DFT results

According to r²SCAN+rVV10, Cs2RbAg2GaS4 [P21/c, #14] has a bulk modulus of 22 GPa.
At the DFT (r2SCAN) level, Ca2Pd6C [Fm-3m, #225] shows a bulk modulus of 129 GPa.
According to r²SCAN+rVV10, InGe2Te [P-3m1] has a bulk modulus of 34 GPa.
At the DFT (r2SCAN) level, Bi2FeScO6 [P21] shows a bulk modulus of 87 GPa.
According to DFT (r2SCAN), Ge4Si5O18 [C2/c] has a bulk modulus of 28 GPa.
At the DFT (r2SCAN) level, Tl2Ta2Si3O12 [P213, #198] shows a bulk modulus of 113 GPa.
At the r²SCAN+U level, CoMn2O3 [P42/mmc] shows a bulk modulus of 102 GPa.
At the DFT (LDA) level, BaAcScZrO6 [C2/m] shows a bulk modulus of 171 GPa.
At the DFT (r2SCAN) level, Ca2AgCuO4 [Cmce, #64] shows a bulk modulus of 107 GPa.
According to DFT (r2SCAN), RhGa3 [Cmcm, #63] has a bulk modulus of 113 GPa.
At the DFT (r2SCAN) level, KCuGeS3 [C2/c, #15] shows a bulk modulus of 36 GPa.
According to r²SCAN+rVV10, Co2AlRh3Se2S6 [R-3m, #166] has a bulk modulus of 104 GPa.